Calculated properties

Within RPBE//rev-vdW-DF2, the reaction CH3C(CH)O* → CH3CCH* + O* on Mo(110) (remark: not checked against measurements) is found to have a reaction energy for separately adsorbed reactants and products of -2.24 eV.
The reaction Si-F + HF → Si-F + HF of one molecule with one Si-F bond in fluorosilicate glass (SiOF) with 7 atomic percent fluorine (model composition Si36F8O68) (one bond (1.58 Å) selected as representative, nearest neighbors of the attacked Si: F 1.58 Å, O 1.60 Å, O 1.60 Å, O 1.61 Å, leaving F bonded to 1 Si) was studied in r²SCAN+rVV10 (remark: barely checked against measurements; the glass is a bond-switching model; probably about 0.2 eV too low, to judge by coupled cluster on molecules), where its ETS (vs. free gas + empty glass) equals 1.12 eV and its activation barrier ΔE‡ referenced to the molecule's most stable precursor state at the bond equals 1.56 eV.
The initial uptake of MoF6 with no inhibitor on bare Ru(0001) versus amorphous Si3N4 with 4.3 NH2 and 4.3 NH per nm² (precursor at 10 Pa) was studied in transition-state theory on r²SCAN+rVV10 (no better than guessing on published processes) (remark: this method missed its lab check on sticking probabilities; first steps on ideal surfaces, not a film's selectivity; one patch of a glass that a learned potential made; the slab has a lower form; this approach missed its lab check on selectivity), where its log10 of the uptake selectivity for Ru(0001) over Si3N4 (ratio of rates) at 250 °C equals 0.2, its log10 of the uptake selectivity for Ru(0001) over Si3N4 (ratio of rates) at 400 °C equals 1.0 and its log10 of the uptake selectivity for Ru(0001) over Si3N4 (ratio of rates) at 550 °C equals 1.6.
Within r²SCAN with half a core hole, an O atom (neighbours In at 2.05 Å (which has 5 O), In at 2.11 Å (5 O), In at 2.14 Å (4 O); 3.02 Å from the defect) at an O vacancy (charge 0; the missing O was bonded to 1 In and 2 Ga; nearest metals In at 1.6 Å, Ga at 1.7 Å, Ga at 2.9 Å, In at 3.1 Å and Zn at 3.4 Å) in non-crystalline In–Ga–Zn oxide with [In]:[Ga]:[Zn] = 1:2:1 (spectral broadening 1 eV, measured ZnO peak used as the energy calibration standard) (remark: such values missed their lab check; a learned potential made the glass; includes a lasting rearrangement of the glass) is found to have an O K-edge onset energy (σ = 0.25 Mb) of 530.73 eV, an O K-edge XAS intensity-weighted average energy (IWAE, 528–548 eV) of 538.46 eV, an O K-edge NEXAFS peak position (1st of 2) of 532.1 eV and an O K-edge XAS peak position (peak 2 of 2) of 540.5 eV.
Within DFT (r2SCAN), a Zn atom (neighbours O at 1.90, 1.95, 2.03 and 2.13 Å; nearest metal Zn at 2.71 Å; 2.55 Å from the defect) at interstitial H (charge +1; as a hydroxyl; nearest metals Zn at 2.5 Å, Zn at 2.5 Å, Zn at 2.6 Å, Zn at 2.6 Å and Zn at 2.6 Å) in non-crystalline In-Zn oxide of metal composition In:Zn = 1:3 (remark: not checked against measurements; a learned potential made the glass; includes a lasting rearrangement of the glass; without the cell's charged background, about 0.2 eV higher per unit of positive charge; with the core hole its sign may differ) is found to have an initial-state Zn 1s core-level shift (CLS) from the mean Zn binding energy in the defect-free film of 0.66 eV and an initial-state contribution to the Zn 1s binding energy shift, referenced to the same atom with no defect present of -0.55 eV.
the surface reaction WOCl4(ads) + SiH3(ads) → WOCl3(ads) + SiH3Cl(ads) on Si-terminated tetragonal WSi2(112) was studied in harmonic transition-state theory on rev-vdW-DF2 (remark: this method missed its lab check on barriers; the surface itself rearranges; further bonds break past the saddle), where its log10 of the reverse rate coefficient in s⁻¹ per surface site at 300 °C, for unit coverages of the reacting species equals 2.7.
F on O's site in alpha-quartz GeO2 (P3121) (charge 0, spin 1/2, about C1 symmetry, nucleus: O with 2 Ge at 1.74 to 1.78 Å, 1.78 Å from the atom with the most spin) was studied in DD-PBE0 on HSE06 geometries (remark: this charge is never the stable one), where its ¹⁷O Fermi contact term equals -59.9 MHz, its ¹⁷O anisotropic HFCC A_aniso (A∥ = A_iso + 2A_aniso) equals -19.7 MHz, its quadrupolar coupling constant χ of oxygen-17 equals -7.05 MHz and its spin density integrated over the atom's Voronoi cell equals 0.112 electrons.
Within DFT (PBEsol), polar orthorhombic (Pca21) Hf0.5Zr0.5O2 with La on 6.25% of the cation sites and compensating vacancies on 1.56% of the O sites ((111)-oriented film at +2% epitaxial strain, biaxial, one Hf15Zr15La2O63 special quasirandom structure, uniform switching through the t-phase) (remark: not checked against measurements; the tetragonal structure is distorted) is found to have a ferroelectric switching energy barrier of 37.8 meV per formula unit, an E_reversed − E_initial (dopants fixed in place) of 29.1 meV per formula unit and a spontaneous polarisation along c, taken as half the switched charge of 42.2 μC/cm2.